Computed values

Y₃CuO₆ (yttrium copper oxide) (space group P1̄) by r²SCAN+D3(BJ)-ATM (remark: doubtful) → direction-averaged hole mass mh (harmonic mean) 1.412 mₑ
ordered FrTlI₁.₅Br₀.₅ (space group Pm) by DFT-r2SCAN (remark: without LO-TO splitting) → highest Γ-point phonon frequency 72 cm^-1
V3CN2 (space group Immm) by BEEF-vdW → theoretical band gap 0.00 eV
ordered Sn₀.₄Si₀.₆ (space group R3̄m) by BEEF-vdW → density of states within about 0.2 eV of the Fermi energy 0.029 states/eV per atom
MgAl₂GeN₄ (space group Pm) by DFT (LDA) (remark: doubtful: it includes the strain energy of another functional's geometry) → formation energy per atom -1.21 eV per atom
Cs₂AgCl₇ (cesium silver chloride) (space group I4/mmm), uniaxial [001] strain of +1.6% by DFT-r2SCAN → theoretical minimum direct band gap 1.114 eV
SiSe₂ (space group I4̄2d) by DFT-HSE06 → theoretical band gap 3.42 eV; vs experiment: SiSe2 (phase not stated): band gap 2.4 eV
LiGaGeSeS3 (space group P1) by DFT-PBEsol (remark: doubtful) → direction-averaged hole mass mh (harmonic mean) 0.677 mₑ
TiVGe₂Si₂ (space group F222) by r²SCAN+SOC → density of states within about 0.2 eV of the Fermi energy 0.328 states/eV per atom
ordered BeZn₂STe₀.₅Se₁.₅ (space group C2) by DFT-PBEsol → longitudinal sound velocity vl (polycrystalline) 4.890 km/s, polycrystalline shear wave velocity 2.655 km/s, Debye temperature ΘD from the average sound velocity 323.8 K
TiS₃ (titanium sulfide) (space group P2₁/m) by r²SCAN+D3(BJ) → average S nearest-neighbor distance 2.172 Å
Mg2HgS3 (space group Cc) by DFT-r2SCAN → volume per atom 23.7 A^3/atom
CuAgAl₂O₄ (copper silver aluminum oxide) (space group I4̄) by MACE-MPA-0 (machine-learned potential) → formation energy per atom -2.00 eV per atom
CaPbZr2O6 (space group Imm2) by MS-B86bl → formation energy per atom -2.78 eV per atom
TlGa2Al3As6 (space group P3m1) by DFT-PBEsol → GH 33.69 GPa, Hill-averaged Young's modulus 86.10 GPa, elastic tensor component C11 113.4 GPa, elastic tensor component C12 45.30 GPa, elastic tensor component C13 32.64 GPa, elastic tensor component C33 133.2 GPa
ordered Mg₀.₅Zn₀.₅S₀.₇₅Se₀.₂₅ (space group Pm), uniaxial [010] strain of -1.6% by DFT-PBEsol (remark: without LO-TO splitting) → highest Γ-point phonon frequency 351 cm^-1